First-principles data

We ran PBEsol on Mg substituting for Pt in L12 VPt3 (1/24 substitution) and found that its substitution energy is -0.2 eV.

We ran r2SCAN on Li substituting for Cd in chalcopyrite cadmium germanium arsenide (I-42d, tetragonal) (1/8 substitution) and found that its lattice constant a is 5.956 Å, its lattice constant c is 11.24 Å, its mean distance from the doped site to its 4 nearest neighbours is 2.503 Å and its change in volume per atom is -1.275 %.